| formula | space group | theory | result |
|---|---|---|---|
| ZnRh2Zr2 | No. 71 | DFT-r2SCAN | average Bader charge of Zr 1.55 e; average Bader charge of Rh -1.53 e; average Bader charge of Zn -0.05 e |
| Ga10CoLa3 | No. 47 | DFT-r2SCAN | average Bader charge of La 1.43 e; average Bader charge of Co -0.53 e; average Bader charge of Ga -0.38 e |
| InAu5Sr | No. 119 | DFT-r2SCAN | average Bader charge of Sr 1.47 e; average Bader charge of Au -0.46 e; average Bader charge of In 0.83 e |
| Bi2Pd7La | No. 139 | DFT-r2SCAN | average Bader charge of La 1.47 e; average Bader charge of Pd -0.36 e; average Bader charge of Bi 0.51 e |
| Ti6P2O | No. 12 | DFT-r2SCAN | average Bader charge of Ti 0.95 e; average Bader charge of P -2.10 e; average Bader charge of O -1.48 e |
| ordered Hg0.5Cd0.5ReO4 | No. 12 | r2SCAN+rVV10 | average Bader charge of Hg 0.05 e; average Bader charge of Cd 1.54 e; average Bader charge of Re 2.95 e; average Bader charge of O -0.94 e |
| Y4CaSi3O13 | No. 173 | DFT-r2SCAN | average Bader charge of Ca 1.63 e; average Bader charge of Y 2.30 e; average Bader charge of Si 3.30 e; average Bader charge of O -1.59 e |
| PtPd3Ca2Ge4 | No. 115 | DFT-r2SCAN | average Bader charge of Ca 1.45 e; average Bader charge of Pd -0.74 e; average Bader charge of Pt -0.98 e; average Bader charge of Ge 0.08 e |
| PaFe2B6 | Immm | DFT-r2SCAN | average Bader charge of Pa 1.77 e; average Bader charge of Fe 0.52 e; average Bader charge of B -0.47 e |
| Y6AsS5 | No. 12 | DFT-r2SCAN | average Bader charge of Y 1.75 e; average Bader charge of As -2.00 e; average Bader charge of S -1.70 e |
| Cr2FeTlO8 | No. 12 | r2SCAN+U | average Bader charge of Tl 0.92 e; average Bader charge of Fe 2.03 e; average Bader charge of Cr 2.21 e; average Bader charge of O -0.92 e |
| CuSrOSe | No. 186 | DFT-r2SCAN | average Bader charge of Sr 1.56 e; average Bader charge of Cu 0.64 e; average Bader charge of O -1.34 e; average Bader charge of Se -0.86 e |
| C6H18N2O10Te2V2 | No. 14 | r2SCAN+U+rVV10 | average Bader charge of N -1.09 e; average Bader charge of H 0.13 e; average Bader charge of V 2.26 e; average Bader charge of C 0.25 e; average Bader charge of O -1.11 e; average Bader charge of Te 2.44 e |
| ZrPdAu | I4mm | DFT-r2SCAN | average Bader charge of Zr 1.81 e; average Bader charge of Pd -0.79 e; average Bader charge of Au -1.02 e |
| C12H36Br2P4Tc | No. 121 | r2SCAN+rVV10 | average Bader charge of Tc 0.69 e; average Bader charge of C -0.65 e; average Bader charge of P 1.73 e; average Bader charge of H 0.04 e; average Bader charge of Br -0.60 e |
| ZnSrGe | No. 187 | DFT-r2SCAN | average Bader charge of Sr 1.40 e; average Bader charge of Zn -0.22 e; average Bader charge of Ge -1.18 e |